[PET-OMAD-S+D3(BJ) (machine-learned potential)] 6H-SiC (P63mc), started as P63mc: energy relative to the P3m1 phase = -1.47 meV per atom